## diamond cubic elemental silicon, Ag_Si center, charge 0, spin 1/2, about Cs symmetry, nucleus: Si with 4 Si at 2.35 to 2.36 Å, 6.71 Å from the atom with the most spin, mean of 2 alike
HSE06 hybrid DFT results
remark: not the lowest state that a search found; not HSE06's ground state; may be spin-contaminated; sensitive to the k-mesh
net spin on the atom (in its Voronoi cell): 0.030 electrons
net s spin on the atom (in its PAW sphere): 0.002 electrons
net p spin on the atom (in its PAW sphere): 0.012 electrons
net d spin on the atom (in its PAW sphere): 0.001 electrons

## 4H-SiC (P63mc), N on C's site next to P on C's site, 4H polytype, charge +1, spin 1/2, on the hexagonal site of C and the hexagonal site of C, about C1 symmetry, nucleus: Si with 3 C at 1.87 to 1.89 Å and 1 N at 1.90 Å, 2.74 Å from the atom with the most spin
PBEsol on HSE06 geometries results
remark: sensitive to the k-mesh
net spin on the atom (in its Voronoi cell): 0.075 electrons

## monoclinic hafnium(IV) oxide, nearest-neighbor H_i–V_O pair, charge -2, spin 1/2, on the O site with 4 Hf at a mean 2.20 Å, about C1 symmetry, nucleus: Hf with 6 O at 2.06 to 2.26 Å, 3.38 Å from the atom with the most spin
HSE06 hybrid DFT results
net spin on the atom (in its Voronoi cell): 0.123 electrons
net s spin on the atom (in its PAW sphere): 0.003 electrons
net p spin on the atom (in its PAW sphere): 0.004 electrons
net d spin on the atom (in its PAW sphere): 0.072 electrons

## beta-Si3N4 (P63/m), vacancy of N next to interstitial H, charge +1, spin 1/2, on the N site with 3 Si at a mean 1.73 Å, about Cs symmetry, nucleus: Si with 3 N at 1.71 to 1.73 Å, with the most spin
HSE06 hybrid DFT results
remark: this charge is never the stable one
net spin on the atom (in its Voronoi cell): 0.211 electrons
net s spin on the atom (in its PAW sphere): 0.036 electrons
net p spin on the atom (in its PAW sphere): 0.071 electrons
net d spin on the atom (in its PAW sphere): 0.012 electrons

## quartz (silicon(IV) oxide) (P3221), P_O center, charge +1, spin 1, about C1 symmetry, nucleus: P with 2 Si at 2.21 to 2.23 Å, part of the defect and with the most spin
DD-PBE0 on HSE06 geometries results
remark: the ground state is unsure
net spin on the atom (in its Voronoi cell): 1.582 electrons